First-principles data

Bi2Te3-type indium sesquitelluride, without spin polarization by r²SCAN+rVV10 -> formation energy -0.37 eV/atom; vs observed: In2Te3 (F-43m): formation enthalpy -0.397 eV/atom (298 K)
AgCu2PO4 (space group P-1) by r²SCAN+rVV10 -> formation energy -1.26 eV/atom
Hf3V8Mn (space group P-4m2) by r2SCAN -> formation energy 0.05 eV/atom
Al2(P2O6)(O2) (space group P-1) by r2SCAN -> formation energy -2.38 eV/atom; vs observed: AlPO4 (berlinite, hexagonal, P3121): formation enthalpy -1734 kJ/mol (298 K)
LiCrTaS3 (space group Cm) by r²SCAN+rVV10 -> formation energy -1.20 eV/atom
trigonal HgI2 (mercury diiodide) (space group P-3m1, No. 164) by r²SCAN+rVV10 -> formation energy -0.29 eV/atom; vs observed: HgI2 (α (red, tetragonal), P42/nmc): formation enthalpy -105.4 kJ/mol (298.15 K)
orthorhombic PbHfSe3 (space group Pnma, No. 62) by r²SCAN+rVV10 -> formation energy -1.18 eV/atom
orthorhombic Cu3Nb2N3S (space group Pca21, No. 29) by r²SCAN+rVV10 -> formation energy -0.66 eV/atom
hexagonal Nb12CrGa5C6 (space group P-62m, No. 189) by r2SCAN -> formation energy -0.52 eV/atom
orthorhombic FeNiGe (space group Cmcm, No. 63) by r2SCAN -> formation energy -0.13 eV/atom
tetragonal Ti5NiN (space group P4/mmm, No. 123) by r2SCAN -> formation energy -0.57 eV/atom
CaMg3Cd2Bi4 (space group P2/m) by r²SCAN+rVV10 -> formation energy -0.36 eV/atom
CuSnOF7 (space group P-1) by r²SCAN+rVV10 -> formation energy -2.00 eV/atom
rhombohedral Li2Nb3O3 (space group R-3m, No. 166) by r2SCAN -> formation energy -1.85 eV/atom
hexagonal LiSrP (space group P63/mmc, No. 194) by r2SCAN -> formation energy -1.16 eV/atom
ErZrSbO5 (space group Pca21) by r²SCAN+rVV10 -> formation energy -3.07 eV/atom
ZrAsP (space group Pnma) by r²SCAN+rVV10 -> formation energy -1.06 eV/atom
Ga2TeSe (space group R3m) by r²SCAN+rVV10 -> formation energy -0.51 eV/atom
orthorhombic BaTi2O4 (space group Amm2, No. 38) by r²SCAN+U -> formation energy -3.15 eV/atom
CuAuGeSe3 (space group Pca21) by r²SCAN+rVV10 -> formation energy -0.18 eV/atom
trigonal SrSnGe (space group P-3m1, No. 164) by r²SCAN+rVV10 -> formation energy -0.60 eV/atom
Ni2TeS (space group P1) by r²SCAN+rVV10 -> formation energy -0.35 eV/atom
orthorhombic FeGa2Ru3O12 (space group Cmm2, No. 35) by HSE06 -> formation energy -1.23 eV/atom
tetragonal SrCa4Si2 (space group I4/mmm, No. 139) by r2SCAN -> formation energy -0.45 eV/atom